Simulation summary

1. HfSi (Pnma, no. 62), anti-site disordering, chemical long-range order 0.75 on a scale from 0 for random to 1 for ordered: PBEsol (remark: the lattice partly rebuilt itself on relaxing; a cell changed shape, which a film might not allow) minimum interatomic distance r$_{min}$ for Hf-Hf pairs 2.55 Å, smallest separation between any hafnium atom and its nearest silicon neighbour 2.48 Å, minimum interatomic distance r$_{min}$ for Si-Si pairs 2.30 Å
2. HfSi$_2$ (Cmcm, no. 63), silicon atoms randomly occupying hafnium lattice sites, c = 5.9/100 per lattice site, or 18% relative to Hf sites only: PBEsol (remark: many defects may have changed form on relaxing) minimum interatomic distance r$_{min}$ for Hf-Hf pairs 3.39 Å, smallest separation between any hafnium atom and its nearest silicon neighbour 2.59 Å, minimum interatomic distance r$_{min}$ for Si-Si pairs 2.28 Å
3. HfN (Fm-3m, no. 225), Hf lattice sites left vacant at random, c = 2.9/100 per lattice site, or 6% relative to Hf sites only: PBEsol minimum interatomic distance r$_{min}$ for Hf-Hf pairs 3.00 Å, smallest separation between any hafnium atom and its nearest nitrogen neighbour 2.10 Å, minimum interatomic distance r$_{min}$ for N-N pairs 2.98 Å